compound; space group; system; theory; remark; result
the third transition state in the aqueous cleavage of the Si-N bond of Si(NHSiH3)(NH2)2-NH2 (a cluster model of silicon nitride) by HF with H3PO4; -; "3 further explicit waters, etchant at 1 mol/L, its parts already together, associative path; at this point: H transfer"; ωB97M-V/SMD//B3LYP-D4; -; "Wiberg bond index of the Si–N bond to the leaving group 0.45; partial charge on the central Si from IAO population analysis 1.74 e; IAO charge on the leaving N -0.75 e"
non-crystalline In–Ga–Zn oxide with [In]:[Ga]:[Zn] = 3:2:1; -; Zn atom (bonded to 4 O at 1.90 to 2.09 Å), defect-free, quenched sample 6; HSE06 on r2SCAN geometries; "such values missed their lab check; a learned potential made the glass"; ⁶⁷Zn NQCC (C_Q) 22.3 MHz
the second transition state in the aqueous cleavage of the Si-O bond of Si(GeH3)3-OH (a cluster model of SiGe) by HF; -; "3 further explicit waters, etchant at 1 mol/L, associative path; at this point: Si-O breaks and 2 H transfers"; ωB97M-V/SMD//B3LYP-D4; -; "Wiberg bond index of the Si–O bond to the leaving group 0.44; partial charge on the central Si from IAO population analysis 0.74 e; IAO charge on the leaving O -0.84 e"
non-crystalline In–Ga–Zn oxide with [In]:[Ga]:[Zn] = 2:1:3; -; "O atom (bonded to 3 In and 1 Zn; 2.71 Å from the defect) at an O vacancy (charge +2; the missing O was bonded to 2 In and 2 Zn; nearest metals Zn at 1.8 Å, In at 2.6 Å, Zn at 2.6 Å, In at 2.7 Å and In at 3.4 Å)"; DFT (r2SCAN); "not checked against measurements; a learned potential made the glass; includes a lasting rearrangement of the glass; without the cell's charged background, about 0.2 eV higher per unit of positive charge; with the core hole its sign may differ"; "O 1s binding energy shift in the initial-state approximation, relative to the O mean in the pristine film -0.26 eV; O 1s binding energy shift in the initial-state approximation, relative to the same atom without the defect -0.48 eV"
the reaction NiCp(NO)(g) + 11 O3(g) → Ni(s) + 5 CO2(g) + 3/2 H2(g) + NO(g) + 11 O2(g) + H2O(g); -; -; r2SCAN+rVV10//rev-vdW-DF2; this method missed its lab check, putting depositions too far uphill; "reaction energy without zero-point or thermal corrections -41.49 eV; reaction Gibbs energy at 200 °C with all gaseous species at partial pressures of 1 bar -46.59 eV; reaction Gibbs energy at 300 °C with all gaseous species at partial pressures of 1 bar -47.64 eV; reaction Gibbs energy at 400 °C with all gaseous species at partial pressures of 1 bar -48.67 eV"
amorphous InGaZnO4 of low density (4.75 g/cm³); -; "Zn atom (bonded to 4 O; 2.75 Å from the defect) at interstitial H (charge -1; as a hydroxyl; nearest metals In at 2.5 Å, Zn at 2.7 Å, Zn at 2.7 Å, In at 3.6 Å and Ga at 3.6 Å)"; DFT (r2SCAN); "such values missed their lab check; a learned potential made the glass; metals trap two of the electrons, and in HSE06 such forms are almost never as stable as charge +1"; "⁶⁷Zn NQCC (C_Q) 35.3 MHz; η_Q 0.75"
gas-phase reaction between GeCl4 and GeH3 yielding GeCl3 and GeH3Cl by abstraction; -; -; transition-state theory with Eckart tunneling on PW6B95-D3(BJ)//ωB97X-D3(BJ); -; "log10 of the bimolecular rate constant in cm³/(molecule·s) at 100 °C (high-pressure limit) -14.4; log10 of the bimolecular rate constant in cm³/(molecule·s) at 200 °C (high-pressure limit) -14.0; log10 of the bimolecular rate constant in cm³/(molecule·s) at 300 °C (high-pressure limit) -13.7; log10 of the bimolecular rate constant in cm³/(molecule·s) at 400 °C (high-pressure limit) -13.5"
zinc-doped Hf0.5Zr0.5O2 in the polar Pca2_1 phase, Zn on 3.12% of cation sites with compensating V_O on 1.56% of O sites; -; clamped to the polar phase's (001) plane at -2% biaxial strain, in its own lowest orientation, one quasi-random Zr16Hf15ZnO63 cell; r2SCAN+rVV10; -; "O effective coordination number 3.4; average bond length of O 2.130 Å"
non-crystalline In–Ga–Zn oxide with [In]:[Ga]:[Zn] = 5:1:6; -; O atom (bonded to 3 In and 1 Ga at 1.89 to 2.26 Å), defect-free, quenched sample 7; HSE06 on r2SCAN geometries; "such values missed their lab check; a learned potential made the glass"; nuclear quadrupole coupling constant C_Q of ¹⁷O -1.91 MHz
amorphous ternary oxide containing indium and gallium in a mole ratio of 1 to 2; -; "O atom (bonded to 1 In and 2 Ga; 3.62 Å from the defect) at interstitial H (charge -1; as H on metal; nearest metals Ga at 1.8 Å, In at 2.0 Å, In at 2.1 Å, Ga at 3.0 Å and Ga at 3.6 Å)"; DFT (r2SCAN); "such values missed their lab check; a learned potential made the glass; usually not the lowest form at this charge"; "nuclear quadrupole coupling constant C_Q of ¹⁷O 5.12 MHz; η_Q 0.21"
alpha-gallium nitride; -; W substitutional on Ga (W_Ga), charge +1, 2 unpaired electrons, no free-carrier scattering, 1e20 defects/cm³, averaged over directions; r2SCAN + T-matrix and Boltzmann transport; "this method missed its lab check on dopants that give free carriers; the defect's scattering is probably a little low; leaves out scattering by the defect's spin or reorientation"; "phonon heat conductivity at a temperature of 200 K 128 W m-1 K-1; phonon heat conductivity at a temperature of 400 K 77.8 W m-1 K-1; phonon heat conductivity at a temperature of 600 K 58.3 W m-1 K-1"
Zn single atom on a free-standing 1H-MoSe2 monolayer with a single O-for-Se substitution in the top Se layer; -; where it lands from above, in a periodic sheet of 81 atoms; r2SCAN+rVV10; -; "energy of the highest occupied state referenced to the atom-side vacuum level -5.40 eV; E_LUMO − E_vac (atom side) -4.15 eV"
vitreous La2O3; -; reaction La-O + H2 → La-H + H-O of one molecule with one La-O bond, mean over 2 typical bonds; PBE0-D3(BJ) on r2SCAN+rVV10 geometries; "barely checked against measurements; a learned potential made the glass; probably about 0.2 eV too low, to judge by coupled cluster on molecules; the search is unsure in glasses with a metal; many such bonds gave no path; the molecule may have easier ways to react; at some sites the attacked bond doesn't fully break; the product is barely a minimum; at some sites it includes a lasting rearrangement of the glass"; transition-state energy relative to the gas-phase molecule and pristine glass 0.76 eV
gas-phase dissociative electron attachment e⁻ + MgCp(CF3) → MgCp⁻ + CF3; -; -; ωB97M-V//ωB97X-D3(BJ); not checked against measurements; thermochemical threshold E_th(0 K) 2.09 eV
β-gallium oxide; C2/m; S substitutional on O (S_O), on the O site with 3 Ga neighbours at a mean 1.91 Å, net spin 0 μB at charge +2 and 1 μB at charge +1; DD-r2SCAN; "a lower electronic state was found; one charge is never the lowest (negative U); such values missed their lab check"; E(q = +2, R_eq of q = +1) − E(q = +2, R_eq of q = +2) 3.14 eV
monoclinic zirconia; -; N-Ca pair (N_O–Ca_Zr), charge +2, spin 1/2, on the O site with 3 Zr at a mean 2.09 Å, about C1 symmetry, nucleus: Zr with 7 O at 2.04 to 2.49 Å, 3.41 Å from the atom with the most spin; r2SCAN on HSE06 geometries; -; "quadrupole interaction constant eQV_zz/h for zirconium-91 -43.9 MHz; net spin within the atom's Voronoi cell 0.009 electrons"